DFT results

compound & case & theory & SiH restoring force (t = 86.1 fs) [eV/Å] & SiH restoring force (t = 107.34 fs) [eV/Å] & SiH restoring force (t = 138.43 fs) [eV/Å] \\
\hline
H/Si$_{0.5}$Ge$_{0.5}$(100)-(2×1) at a coverage of 1 H per dimer atom & recoil ejection of SiH from the surface, 8.318 eV of recoil energy imparted along the outward normal to the entire SiH moiety, attached via 3 Si–Ge bonds with its Si lying 1.47 Å beneath the topmost atom, 1.22 nm² simulation cell, 0 K, single run & r²SCAN molecular dynamics & 0.66 & 0.80 & 0.20 \\